{"compound": "the reaction MoOCl* → MoCl* + O* on Mo(321)", "method": "r2SCAN+rVV10//rev-vdW-DF2", "remark": "the same calculation in rev-vdW-DF2 missed its lab check", "energy barrier for the surface reaction from the adsorbed initial state [eV]": 0.54}
{"compound": "amorphous InGaZnO4 with a low mass density of 5.24 g cm⁻³", "system": "O atom (bonded to 3 In; 3.52 Å from the defect) at interstitial H (charge -1; as H on metal; nearest metals In at 1.9 Å, In at 2.1 Å, Ga at 3.1 Å, Zn at 3.3 Å and Zn at 3.5 Å)", "method": "r2SCAN meta-GGA", "remark": "such values missed their lab check; a learned potential made the glass; usually not the lowest form at this charge", "¹⁷O quadrupolar coupling constant C_Q [MHz]": 4.77, "η_Q": 0.71}
{"compound": "bare W(110)", "system": "reaction Hf(NMe2)4 → Hf(NMe2)3* + NMe2* (Hf(NMe2)4 = tetrakis(dimethylamido)hafnium) at a full inhibitor layer of butanal (bound by butanal → C4H7O* + ½ H2; 4.0 per nm²), 1.48 nm² cell", "method": "r2SCAN+rVV10", "remark": "the inhibitors move aside, over an unknown barrier", "q_B(reacting W, TS) from Bader charge analysis [e]": 0.12, "q_B(reacting Hf, TS) from Bader charge analysis [e]": 2.42, "q_B(reacting N, TS) from Bader charge analysis [e]": -1.14}
{"compound": "wurtzite GaN with B on 25% of the cation sites", "system": "stress-free, one quasi-random Ga36B12N48 cell", "method": "DFT-LDA", "remark": "not checked against measurements", "longitudinal sound velocity v_33^D [km s⁻¹]": 8.49}
{"compound": "SiHN(CH3)2* on Si-terminated PtSi(011) (setting with b < a < c)", "method": "RPBE//rev-vdW-DF2", "remark": "the same calculation in rev-vdW-DF2 missed its lab check", "formation energy ΔE_f with respect to gaseous CH4, NH3, SiH4 and H2 [eV]": 1.55}
{"compound": "gaseous IrH2Cl", "system": "name: chlorodihydridoiridium", "method": "ωB97M-V//ωB97X-D3(BJ)", "E(cation, optimized) − E(cation, neutral geometry) [eV]": -0.24, "E(anion, optimized) − E(anion, neutral geometry) [eV]": -1.02}
{"compound": "the reaction Cu(Cp)* + O* → Cu* + cyclo[CH(O)CHCHCHCH]* on Cu(111)", "method": "harmonic transition-state theory on RPBE//rev-vdW-DF2", "remark": "the saddle is only one stage's, and another may be higher; DFT didn't follow the whole path", "log10 of the forward rate constant in site⁻¹ s⁻¹ at 200 °C and unit coverages": -2.0, "log10 of the forward rate constant in site⁻¹ s⁻¹ at 300 °C and unit coverages": 0.6, "log10 of the forward rate constant in site⁻¹ s⁻¹ at 400 °C and unit coverages": 2.4, "log10 k_b (s⁻¹ per site, unit coverages) at 300 °C": 13.1}
{"compound": "Si(001)-(2×1):H surface with SB steps of the rebonded type, bare only at the reaction site", "system": "reaction Si2H6(g) → SiH3* + SiH3* (dissociative adsorption) at two neighbouring rebonded atoms at a step's foot (bare Ge and bare Ge), surface cell area 4.73 nm²", "method": "HSE06-D3(BJ)//r2SCAN+rVV10", "remark": "not checked against measurements", "pre-reaction adsorption energy, negative when bound [eV]": -0.64, "reaction energy relative to the separated reactants [eV]": -2.58}
{"compound": "short-circuited Ti(0001)/Pca2_1-Hf0.5Zr0.5O2(111)/Ti(0001) heterostructure", "system": "6 cation planes thick, ordered alloy, hcp Ti strained to fit the film, abrupt single-domain model, polarization counted from cubic fluorite, at the interface that the polarization points toward", "method": "r2SCAN+rVV10", "remark": "not checked against measurements; the electrode is strained by up to 7.9%; an electrode reconstructed", "d(outermost film cations–first electrode plane) [Å]": 2.70, "electrode rumpling (first atomic layer) [Å]": 1.62, "σ_Bader (electrode half next to the interface) [e/nm²]": 4.30, "mean Bader charge on the outermost oxygen atoms of the film [e]": -1.40, "furthest extent of the film's oxygen beyond its last cation layer towards the electrode [Å]": 1.52}
{"compound": "Ge–H bond scission by HF2⁻(aq) in the GeH2(GeH3)-H cluster model of germanium", "system": "direct mechanism with no adduct intermediate, 3 additional explicit waters, etchant concentration 1 mol/L", "method": "ωB97M-V/C-PCM//B3LYP-D4", "remark": "this method missed its lab check", "relative Gibbs energy of the pre-reactive complex (25 °C, separated reactants as zero) [kJ mol⁻¹]": 40.2, "Gibbs energy of activation Δ‡G from separated reactants (germanium–fluorine bond formation, germanium–hydrogen bond cleavage and hydrogen transfer, T = 25 °C) [kJ mol⁻¹]": 137.8, "relative free energy of the product complex (PC) at 25 °C, with the sum of the isolated reactants set to zero [kJ mol⁻¹]": 19.9}
{"compound": "Langmuir–Hinshelwood step cyclo[C(CHCH3)CHCHCHCH](a) + O(a) → cyclo[C(CHCH2)CHCHCHCH](a) + OH(a) over Ru(10-11)", "method": "r2SCAN+rVV10//rev-vdW-DF2", "remark": "not checked against measurements", "energy of reaction with all species adsorbed separately [eV]": 0.11}
{"compound": "thermal ALD of Rh on Rh(111) using Rh(EtCp)(COD) followed by H2", "system": "doses: 10 Pa for 2 s then 100 Pa for 10 s, with 5 s purges, cod: 1,5-cyclooctadiene", "method": "a mean-field microkinetic model on rev-vdW-DF2 (worse than guessing on published processes)", "remark": "this model missed its lab check; the model has no sink for the precursor's carbon, so any that stays limits growth; self-limited growth", "net growth per cycle (GPC) of Rh at 400 °C [atoms/nm²]": 1.2}